First-principles data

In4ZnP4Se (space group R3m, #160), +1.6% equibiaxial strain in (0001)
functional: PET-OMat-S (machine-learned potential)
strain-induced change in total energy: 4.857 meV per atom
average in-plane normal stress (+ tensile, − compressive): 1.864 GPa

Cs3Cl2Br (space group P-6m2, #187), -0.8% strain applied along the [0001] axis
functional: PET-OMat-S (machine-learned potential)
strain-induced change in total energy: 0.176 meV per atom
uniaxial stress σ (positive in tension): -0.164 GPa

AlCuSSe (space group I212121, #24), under biaxial strain of +3% in the (010) plane, other dimensions fixed
functional: PBEsol
remark: doubtful: two programs disagree under PBEsol
strain-induced change in total energy: 17.82 meV per atom

Al2ScLaO6 (space group P4/mmm, #123), sheared by +0.75% between the [100] and [001] axes
functional: SevenNet-0 (machine-learned potential)
strain-induced change in total energy: 0.182 meV per atom
shear stress component: 0.747 GPa

ZnPb5Se6 (space group C2/m, #12), +2% strain applied along the [001] axis
functional: GFN1-xTB (tight binding)
strain-induced change in total energy: 0.455 meV per atom
uniaxial stress σ (positive in tension): 0.205 GPa

6H-ZnS (space group P63mc, #186), +3% uniaxial deformation along [11-20], cell otherwise fixed
functional: Stillinger-Weber (force field)
strain-induced change in total energy: 5.655 meV per atom
uniaxial stress σ (positive in tension): 3.153 GPa

SnClI (space group Pnma), -0.5% uniaxial strain along [010]
functional: r2SCAN+rVV10
strain-induced change in total energy: 0.087 meV per atom
uniaxial stress σ (positive in tension): -0.155 GPa

Hg5Se4Te (space group R3m, #160), +3% equibiaxial strain in (0001)
functional: AM05
strain-induced change in total energy: 13.19 meV per atom
average in-plane normal stress (+ tensile, − compressive): 2.189 GPa

NbTe4 (space group P4/mcc, #124), +1.5% equibiaxial strain in (100)
functional: PBEsol
strain-induced change in total energy: 2.683 meV per atom
average in-plane normal stress (+ tensile, − compressive): 1.166 GPa

Cu2ZnSiSe4 (space group Pmn21), -1% biaxial strain in the (010) plane
functional: PBEsol
strain-induced change in total energy: 1.717 meV per atom
average in-plane normal stress (+ tensile, − compressive): -1.282 GPa

Al5Sb3Te3 (space group Pmm2, #25), +0.5% equibiaxial strain in (001)
functional: r2SCAN
strain-induced change in total energy: 0.340 meV per atom
average in-plane normal stress (+ tensile, − compressive): 0.349 GPa

Hg6Mg2Sr (space group Immm, #71), under biaxial strain of +3.6% in the (001) plane, other dimensions fixed
functional: PBEsol
remark: doubtful
strain-induced change in total energy: 15.63 meV per atom